Calculated properties

- Gd3Al4SiO11N in F222: hybrid DFT (HSE06) calculated minimum direct band gap 3.93 eV
- Ba6BiAl(BO3)6 in R-3: hybrid DFT (HSE06) calculated minimum direct band gap 5.03 eV
- Ce3(PO4)4 in P3221, no spin: r²SCAN+U enthalpy of formation -3.0 eV per atom
- CsTeO3F in P21/c: r²SCAN+rVV10 modulus of rigidity 9 GPa, elastic modulus (E) 25 GPa
- scandium carbodiimide in R-3c: DFT (r2SCAN) modulus of rigidity 32 GPa, elastic modulus (E) 85 GPa
- HgZnSeS in R3m, H interstitial defect: the study of a defect (r²SCAN, against HSE06's band edges) defect formation enthalpy at mid-gap EF under the growth conditions most favourable to the defect 0.86 eV
- MgTi2ON2 in P4/nmm: DFT (r2SCAN) B0 238 GPa
- Ba3IrTe5 in P6_3/mcm: DFT (r2SCAN) crystallographic density Dx 6.65 g/cm3, formation energy ΔEcp relative to the most competing phases 197 meV atom⁻¹, E_coh 4.06 eV per atom, N(EF) 0.07 per eV per atom
- Mn10RhPd33I2 in Amm2: DFT (r2SCAN) atomic volume 16 Å^3/atom
- KTl3MnV2TeO12 in P1: r²SCAN+rVV10 magnetic moment per atom 0.0 μB per atom
- NbGaSi in Cmcm, (1 0 1) facet: DFT (r2SCAN) workfunction 4.3 eV
- Ag2SiTe3 in Cc: DFT (r2SCAN) B0 42 GPa